Calculated properties

At the r2SCAN+rVV10 level, an isolated slab with 6 metal-atom layers built from bulk non-polar Pbcn ZrO2 in the (100) orientation (H2O adsorbed on both surfaces at 2 per 29 Å² each, indexed to lattice parameters 5.0, 5.6 and 5.2 Å) (remark: not checked against measurements; the Pbcn crystal isn't quite a minimum) shows a mean cation Bader charge QB in cation layer 1 from the surface, averaged over the upper and lower faces of 2.70 e, a mean cation Bader charge QB in cation layer 2 from the surface, averaged over the upper and lower faces of 2.68 e and a mean cation Bader charge QB in cation layer 3 from the surface, averaged over the upper and lower faces of 2.68 e.

At the r2SCAN+rVV10 level, an unsupported (001) nanosheet comprising 12 cationic layers of orthorhombic Pca21-Hf0.5Zr0.5O2 (polar c axis, layer-by-layer Hf/Zr ordering, coverage of 2 H2O on each face with 1 H⁺ relocated from the positive to the negative face, both per 26 Å²) (remark: not checked against measurements) shows a ⟨q_Bader⟩ of cations in cation layer 1 (numbered from the surface that P points to) of 2.68 e, a ⟨q_Bader⟩ of cations in cation layer 2 (numbered from the surface that P points to) of 2.67 e, a ⟨q_Bader⟩ of cations in cation layer 3 (numbered from the surface that P points to) of 2.67 e, a ⟨q_Bader⟩ of cations in cation layer 4 (numbered from the surface that P points to) of 2.67 e, a ⟨q_Bader⟩ of cations in cation layer 5 (numbered from the surface that P points to) of 2.67 e and a ⟨q_Bader⟩ of cations in cation layer 6 (numbered from the surface that P points to) of 2.67 e.

At the r2SCAN+rVV10 level, a free-standing (-111) film of 5 cation layers cut from monoclinic (P21/c) HfO2 (with 1 × (O replaced by 2 Cl) on each face per 44 Å² cell) (remark: not checked against measurements) shows a mean cation Bader charge QB in cation layer 1 from the surface, averaged over the upper and lower faces of 2.62 e, a mean cation Bader charge QB in cation layer 2 from the surface, averaged over the upper and lower faces of 2.66 e and a mean cation Bader charge QB in cation layer 3 from the surface, averaged over the upper and lower faces of 2.65 e.